DFT results

Ca3PbPo4 in Pmmm
functional: r2SCAN shifted to the HSE06 gap with spin–orbit coupling
a-axis refractive index at 589 nm: 3.30
refractive index n along [010] at λ = 589 nm: 1.86
nc(589 nm): 3.92

CH2O2·HF in Pnma
functional: DFT (r2SCAN)
electronic band gap at the r2SCAN level without SOC: 6.12 eV

GdTcRhSi2 in I-4m2
functional: DFT (r2SCAN)
Gd 5d projected DOS at the Fermi level (states/eV per Gd atom): 0.62
Gd 4f projected DOS at the Fermi level (states/eV per Gd atom): 0.033
Tc 4d projected DOS at the Fermi level (states/eV per Tc atom): 1.02
Rh 4d projected DOS at the Fermi level (states/eV per Rh atom): 0.25
Si 3p projected DOS at the Fermi level (states/eV per Si atom): 0.20

ReCu2Cl6 in R-3
functional: r2SCAN+rVV10
E_hull: 26 meV/atom
cohesive energy Ec: 3.48 eV per atom
calculated density: 4.59 g/cc
ΔEf with SOC: -0.790 eV per atom

ScY2La3Te6 in C2/m
functional: r2SCAN+rVV10
g(EF): 0.66 per eV per atom

Ga3Ta4Hf2C3 in C2/c
functional: DFT (r2SCAN)
volume per atom: 14.7 A^3/atom

RbBi2Br7 in P-1
functional: r2SCAN+rVV10 shifted to the HSE06 gap
n (λ = 589 nm, E at 20° to a): 2.26
refractive index at 589 nm at 22° to the c axis: 2.28
n (λ = 589 nm, E at 29° to b): 2.30

SrCdMn2F8 in Cmmm
functional: r2SCAN+U
heat of formation: -3.10 eV per atom

Sr2Pd6SnP in R-3m
functional: DFT (r2SCAN)
electric field gradient Vzz at Sr: 1.09 ×10²¹ V/m²
asymmetry parameter of the electric field gradient at Sr: 0.00
Sr quadrupolar coupling magnitude: 8.01 MHz
highest nuclear quadrupole resonance frequency of strontium: 1.33 MHz
electric field gradient Vzz at Sn: -23.8 ×10²¹ V/m²
asymmetry parameter of the electric field gradient at Sn: 0.00

Sc4AgAu2Ga in R-3m
functional: DFT (r2SCAN)
ε1 at 633 nm: 2.3
imaginary part of the relative permittivity at 633 nm: 11

Ni2SeO3F2 in Pnma
functional: r2SCAN+U
effective mass of electrons: 1.90 m₀

K3RbCs2Br6 in C2/m
functional: r2SCAN+rVV10 shifted to the HSE06 gap
absorption threshold for vertical transitions at α = 1 μm⁻¹: 5.57 eV
calculated absorption onset energy minus bandgap: 0.02 eV
absorption threshold for vertical transitions at α = 10 μm⁻¹: 6.38 eV
α_dir(589 nm): 0.00 per μm
ideal solar conversion efficiency of a 0.5 micron thick PV cell without phonon-assisted absorption: 0.0 %

Ca2BrClF2 in P4mm
functional: r2SCAN+rVV10
heat of formation: -3.46 eV per atom

ZnInGaSe3S in P1
functional: r2SCAN+rVV10
electric field gradient Vzz at S: -9.39 ×10²¹ V/m²
asymmetry parameter of the electric field gradient at S: 0.45
S quadrupolar coupling magnitude: 15.8 MHz
highest nuclear quadrupole resonance frequency of sulfur: 8.14 MHz

KVO5As in Pna2_1
functional: hybrid DFT (HSE06)
largest unsigned sphere-projected magnetic moment among vanadium sites: 0.76 μ_B

CrTeS in R-3m
functional: r2SCAN+rVV10
first-neighbor distance r(Cr–S): 2.32 angstrom
first-neighbor distance r(Cr–Te): 2.78 angstrom